Formula; Case; Method; Remark; Eth (thermochemical, 0 K) [eV]
gas-phase dissociative ionization e⁻ + ZnEtF → ZnEt + F⁺ + 2 e⁻; -; ωB97M-V//ωB97X-D3(BJ); not checked against measurements; 22.91
gas-phase dissociative ionization e⁻ + Ge(O)Me → GeO⁺ + CH3 + 2 e⁻; -; CCSD(T)//ωB97X-D3(BJ); not checked against measurements; 11.51
dissociative electron ionization of gaseous Ir(allyl) to Ir⁺, an allyl radical and 2 electrons; -; B2GP-PLYP-D3(BJ)//ωB97X-D3(BJ); "not checked against measurements; includes a large, rough spin-orbit shift; a ground state's spin is unsure"; 12.17
the gas-phase dissociative electron attachment e⁻ + BClI → BI + Cl⁻; -; PBE0-D3(BJ)//ωB97X-D3(BJ); not checked against measurements; 0.48
the gas-phase dissociative ionization e⁻ + HONO → N(OH) + O⁺ + 2 e⁻; parent molecule: nitrous acid; r²SCAN-D4//ωB97X-D3(BJ); -; 19.09
the gas-phase dissociative electron attachment e⁻ + GaHMe → GaH⁻ + CH3; -; ωB97M-V//ωB97X-D3(BJ); not checked against measurements; 1.38
the gas-phase dissociative electron attachment e⁻ + GeH3(iPr) → GeH3⁻ + iPr; -; B2GP-PLYP-D3(BJ)//ωB97X-D3(BJ); not checked against measurements; 1.50
reaction SiCl3(NH2)(g) + e⁻ → SiCl2(NH2)⁻(g) + Cl(g); -; r²SCAN-D4//ωB97X-D3(BJ); not checked against measurements; 2.61
formation of C3H5⁻ (allyl anion) and neutral Co by DEA to gaseous Co(allyl); -; ωB97M-V//ωB97X-D3(BJ); not checked against measurements; 1.48
the gas-phase dissociative ionization e⁻ + Rh(allyl)(CO)3 → Rh(CO)3⁺ + allyl + 2 e⁻; -; PBE0-D3(BJ)//ωB97X-D3(BJ); not checked against measurements; 9.72
dissociative ionization of gas-phase SbH2(NCO) by electron impact to give SbH(NCO)⁺ + H + 2e⁻; -; B2GP-PLYP-D3(BJ)//ωB97X-D3(BJ); not checked against measurements; 10.84
the gas-phase ion-pair formation e⁻ + NbCl4(SMe) → NbCl4⁺ + SMe⁻ + e⁻; -; ωB97M-V//ωB97X-D3(BJ); not checked against measurements; 8.01
the gas-phase dissociative ionization e⁻ + C2F5Cl → CF2Cl⁺ + CF3 + 2 e⁻; parent molecule: chloropentafluoroethane; r²SCAN-D4//ωB97X-D3(BJ); -; 12.15
the gas-phase dissociative ionization e⁻ + RhH(CO)3 → RhH(CO)2 + CO⁺ + 2 e⁻; -; PBE0-D3(BJ)//ωB97X-D3(BJ); not checked against measurements; 15.56
ionizing electron–HfCl(NH2)2 collision in the gas phase that yields the HfCl(NH2) cation, a neutral NH2 fragment and 2 free electrons; -; r²SCAN-D4//ωB97X-D3(BJ); not checked against measurements; 11.26
the gas-phase dissociative electron attachment e⁻ + Y(OH)2 → Y(OH) + OH⁻; -; B2GP-PLYP-D3(BJ)//ωB97X-D3(BJ); not checked against measurements; 3.21
gas-phase dissociative ionization e⁻ + ZrMeCl2 → ZrCl2 + CH3⁺ + 2 e⁻; -; CCSD(T)//ωB97X-D3(BJ); not checked against measurements; 12.97
gas-phase dissociative ionization e⁻ + TeCl(NEtMe) → Te(NEtMe) + Cl⁺ + 2 e⁻; -; B2GP-PLYP-D3(BJ)//ωB97X-D3(BJ); not checked against measurements; 15.56
dissociative electron capture by Pd(PF3) in the gas phase to form Pd⁻ and PF3; -; CCSD(T)//ωB97X-D3(BJ); not checked against measurements; 1.52
gas-phase EI fragmentation pathway OsOF4 + e⁻ → OsF4 + O⁺ + 2e⁻; -; B2GP-PLYP-D3(BJ)//ωB97X-D3(BJ); "not checked against measurements; a ground state's spin is unsure"; 18.73
the gas-phase dissociative electron attachment e⁻ + MgClBr → MgCl⁻ + Br; -; PBE0-D3(BJ)//ωB97X-D3(BJ); not checked against measurements; 2.50
ion-pair production in the gas phase (e + MoF4Cl2 → MoF3Cl2⁺ + F⁻ + e); -; CCSD(T)//ωB97X-D3(BJ); "not checked against measurements; some of this molecule's thresholds have a large triples correction"; 9.43
Al⁺ + S + 2e⁻ channel of gas-phase AlS electron ionization; -; CCSD(T)//ωB97X-D3(BJ); not checked against measurements; 10.07
gas-phase dissociative ionization e⁻ + Si(SiMe3)Cl2 → Si(SiMe3)Cl + Cl⁺ + 2 e⁻; -; r²SCAN-D4//ωB97X-D3(BJ); not checked against measurements; 17.08
dissociative ionization of gaseous (CF3)2CO by electron impact to give CF3CO + CF3⁺ + 2 e⁻; parent molecule: hexafluoroacetone; r²SCAN-D4//ωB97X-D3(BJ); -; 12.34
gas-phase dissociative ionization e⁻ + 1,3,5-C6H3F3 → C6H3F2⁺ (SMILES Fc1c[c]cc(F)c1) + F + 2 e⁻; parent molecule: 1,3,5-trifluorobenzene; CCSD(T)//ωB97X-D3(BJ); -; 14.33
gas-phase dissociative electron attachment e⁻ + PH2(SMe) → PH(SMe) + H⁻; -; PBE0-D3(BJ)//ωB97X-D3(BJ); not checked against measurements; 2.41
gas-phase dissociative ionization e⁻ + MnMe(CO)3 → MnMe(CO)2⁺ + CO + 2 e⁻; -; PBE0-D3(BJ)//ωB97X-D3(BJ); "not checked against measurements; a ground state's spin is unsure"; 7.40
the gas-phase dissociative electron attachment e⁻ + PtOF2 → PtOF⁻ + F; -; CCSD(T)//ωB97X-D3(BJ); not checked against measurements; -1.04
gas-phase ion-pair formation e⁻ + GaMe(NEt2) → GaMe⁺ + NEt2⁻ + e⁻; -; ωB97M-V//ωB97X-D3(BJ); not checked against measurements; 8.58
gas-phase dissociative ionization e⁻ + ReO2Me → ReO2 + CH3⁺ + 2 e⁻; -; B2GP-PLYP-D3(BJ)//ωB97X-D3(BJ); not checked against measurements; 13.30
gas-phase dissociative electron attachment e⁻ + AlMe2(NEtMe) → AlMe(NEtMe) + CH3⁻; -; ωB97M-V//ωB97X-D3(BJ); not checked against measurements; 3.65